DFT results

- CrTa2O6 in P21/c: r2SCAN+U total magnetic moment per atom 0.00 Bohr magnetons per atom
- Ca2O4Zr in P4122, no. 91: r²SCAN total magnetic moment per atom 0.00 Bohr magnetons per atom
- Ba6Mo3O14 in P3, no. 143: r2SCANh total magnetic moment per atom 0.00 Bohr magnetons per atom
- B2C5Th4 in C2/m, no. 12: r²SCAN total magnetic moment per atom 0.00 Bohr magnetons per atom
- C2HfTa3 in P3m1, no. 156: r²SCAN (remark: the magnetic order is undecided) total magnetic moment per atom 0.05 Bohr magnetons per atom
- CaO8Se2U in P-1, no. 2: HSE06+D3 total magnetic moment per atom 0.00 Bohr magnetons per atom
- Ag2CdGeS4 in I-42m: HSE total magnetic moment per atom 0.00 Bohr magnetons per atom
- MgN3Zr2 in Pnma, no. 62: r²SCAN total magnetic moment per atom 0.00 Bohr magnetons per atom
- Fe8Ir in R-3, no. 148: r²SCAN total magnetic moment per atom 2.49 Bohr magnetons per atom
- BaMnS2 in Pnma, no. 62: r2SCAN+rVV10 total magnetic moment per atom 0.00 Bohr magnetons per atom
- GaNiTb in Pnma, no. 62: r²SCAN (remark: 4f moments left out) total magnetic moment per atom 0.00 Bohr magnetons per atom
- MgO4Te in P21/c, no. 14: r²SCAN total magnetic moment per atom 0.00 Bohr magnetons per atom
- Cl5Cs2IrO in Cmcm, no. 63: r²SCAN total magnetic moment per atom 0.00 Bohr magnetons per atom
- LiNi4O5 in I4/m, no. 87: r2SCAN+U total magnetic moment per atom 0.00 Bohr magnetons per atom
- Cu2STe in P-4m2, no. 115: r2SCAN+rVV10 total magnetic moment per atom 0.00 Bohr magnetons per atom
- zircon-type scandium phosphate in I41/amd, no. 141: r2SCAN+rVV10 total magnetic moment per atom 0.00 Bohr magnetons per atom
- Li2MgO4Ti in C2, no. 5: HSE total magnetic moment per atom 0.00 Bohr magnetons per atom
- Se6Sn5 in C2/m, no. 12: optB86b-vdW total magnetic moment per atom 0.00 Bohr magnetons per atom
- Sn5Te6 in C2/m, no. 12: r2SCAN+rVV10 total magnetic moment per atom 0.00 Bohr magnetons per atom
- Cd2STe in I-42d, no. 122: r2SCAN+rVV10 total magnetic moment per atom 0.00 Bohr magnetons per atom
- MgAs2O6 in P-31m: HSE total magnetic moment per atom 0.00 Bohr magnetons per atom
- rock-salt calcium telluride: r²SCAN total magnetic moment per atom 0.00 Bohr magnetons per atom
- γ-triphosphorus pentanitride in Imm2, no. 44: r²SCAN total magnetic moment per atom 0.00 Bohr magnetons per atom
- GaPd3Sc2 in P-3m1, no. 164: r²SCAN total magnetic moment per atom 0.00 Bohr magnetons per atom
- BaGa3Rh2 in Cmcm, no. 63: r²SCAN total magnetic moment per atom 0.00 Bohr magnetons per atom
- BiO6PtSb in P-31c, no. 163: r2SCAN+rVV10 total magnetic moment per atom 0.00 Bohr magnetons per atom
- Y2AuGe in Amm2: r²SCAN total magnetic moment per atom 0.00 Bohr magnetons per atom
- MnVSbO6 in Pbcn: r2SCAN+U (remark: the magnetic order is undecided) total magnetic moment per atom 0.56 Bohr magnetons per atom
- Fe5Cu4 in I4/mmm: r²SCAN total magnetic moment per atom 1.56 Bohr magnetons per atom
- antiperovskite Ca3BiN in Pm-3m: r²SCAN total magnetic moment per atom 0.00 Bohr magnetons per atom
- AgInS5Zn3 in P1, no. 1: r²SCAN total magnetic moment per atom 0.00 Bohr magnetons per atom
- AcOF in F-43m: r²SCAN total magnetic moment per atom 0.00 Bohr magnetons per atom